First-principles data

| Compound | Symmetry | Functional | Calculated VBM–CBM gap [eV] |
|---|---|---|---|
| monoclinic Sn3Br8 | P2_1/c, #14 | CAM-B3LYP | 4.4 |